Computed values

When the In_Ag defect in AgAu2 (Fddd) (1 in 8) is calculated with HSE, the density of states N(E) averaged over approximately EF ± 0.4 eV is 0.232 states/eV per atom.

When NbSi6TaW (Fmm2) is calculated with MS0, the density of states N(E) averaged over approximately EF ± 0.4 eV is 0.250 states/eV per atom.

When the Au_Co defect in Al3CoPd2 (P4/mmm) (1 in 4) is calculated with WC, the density of states N(E) averaged over approximately EF ± 0.4 eV is 0.415 states/eV per atom, the spin polarization near the Fermi level is -11.62 % and the maximum spin magnetic moment on a single atom is 0.618 μ_B.

We ran r2SCAN+rVV10 on the Mn_Pd defect (11-fold site) in Pd2Si (palladium silicide) (P31m) (1 in 18) and found that its density of states N(E) averaged over approximately EF ± 0.4 eV is 0.197 states/eV per atom, its spin polarization near the Fermi level is -20.24 %, its M_tot per cell is 4.135 μ_B and its maximum spin magnetic moment on a single atom is 4.080 μ_B.

We ran HISS on the Zr_Ta defect (4-fold site) in B2GeTa5 (Fmmm) (1 in 20) and found that its density of states N(E) averaged over approximately EF ± 0.4 eV is 0.275 states/eV per atom.

We ran HISS on the neutral V_Pt defect (site 2 of 5) in PPt8Y2 (Cm) (33-atom cell) and found that its density of states N(E) averaged over approximately EF ± 0.4 eV is 0.346 states/eV per atom.

We ran r²SCAN on the As_N defect (site 3 of 4) in Al3Ga3N4P2 (P3m1) (1 in 12) and found that its density of states N(E) averaged over approximately EF ± 0.4 eV is 0.029 states/eV per atom.

We ran HSE on the neutral V_Mg defect in CoMg (Fd-3m) (24-atom cell) (remark: doubtful: the cells may differ in a second way, such as a distortion that only some of them made, so their differences needn't come from the stated change) and found that its density of states N(E) averaged over approximately EF ± 0.4 eV is 0.295 states/eV per atom and its spin polarization near the Fermi level is -10.23 %.

We ran GGA-PBEsol on CoLa (R-3m) and found that its density of states N(E) averaged over approximately EF ± 0.4 eV is 1.512 states/eV per atom.

When LaFe2AsN (Cmcm) is calculated with optPBE-vdW, the density of states N(E) averaged over approximately EF ± 0.4 eV is 0.751 states/eV per atom.

We ran SG4 on the neutral V_Mg defect in Au2CaMg (P4/mmm) (32-atom cell) and found that its density of states N(E) averaged over approximately EF ± 0.4 eV is 0.401 states/eV per atom.

When TaTi5 (P2/m) is calculated with HSE, the density of states N(E) averaged over approximately EF ± 0.4 eV is 1.051 states/eV per atom.

We ran AM05 on W3GeSi5 (Fmm2) and found that its density of states N(E) averaged over approximately EF ± 0.4 eV is 0.144 states/eV per atom.

When Hf3MgPt2 (Pmc2_1) is calculated with OFR2, the density of states N(E) averaged over approximately EF ± 0.4 eV is 0.631 states/eV per atom.

We ran HSE on a neutral Ge vacancy in Heusler LiNi2Ge (Fm-3m) (32-atom cell) and found that its density of states N(E) averaged over approximately EF ± 0.4 eV is 0.455 states/eV per atom.

We ran GGA-PBEsol on a neutral Mo-on-Co antisite (site 2 of 2) in MoRu4Co3 (Cmm2) (32-atom cell) and found that its density of states N(E) averaged over approximately EF ± 0.4 eV is 1.063 states/eV per atom, its spin polarization near the Fermi level is 0.10 % and its maximum spin magnetic moment on a single atom is 0.620 μ_B.